Computed values

| Crystal | Space group | System | Theory | Remark | Result |
|---|---|---|---|---|---|
| sphalerite-structure GaN:(Ca,Ta) with 25 at.% Ca and 12.5 at.% Ta relative to all cations | - | fully relaxed, single Ga₃₀Ca₁₂Ta₆N₄₈ SQS | PBEsol | not checked against measurements | lattice constant a 4.715 Å |
| W(110) with a half-monolayer (2×1) array of O adatoms in 3-fold hollow positions | - | reaction Hf(NMe2)4 → Hf(NMe2)3* + NMe2* (dissociative adsorption), in-plane supercell area 1.13 nm² | r2SCAN+rVV10 | crowded by its periodic images; the saddle covers only a later part of the step | zero-point correction to the activation barrier (from the start of the path) -0.01 eV; zero-point correction to the transition-state energy (relative to the separated reactants) 0.02 eV |
| osmium monosilicide (OsSi) | #221 | off-center Cl on the Os site | r2SCAN | not checked against measurements | formation energy relative to that of Cl's most stable site (extreme Os-rich limit, where a native defect costs no energy) 1.52 eV; formation energy relative to that of Cl's most stable site (extreme Si-rich limit, where a native defect costs no energy) 0.00 eV; formation energy relative to that of Cl's most stable site (chemical potentials midway between their two extremes) 0.00 eV |
| CuAl2 | I4/mcm | S migration by the interstitial mechanism, in the fastest direction, along [001], under 1 bar of S2, as if the solution stayed dilute and no compound formed | RPBE + harmonic transition-state theory on rescaled r2SCAN geometries and vibrations | not checked against measurements | log10 of the permeability in atoms/(m s) (100 °C) 4.5; log10 of the permeability in atoms/(m s) (400 °C) 10.3; log10 of the permeability in atoms/(m s) (800 °C) 13.1 |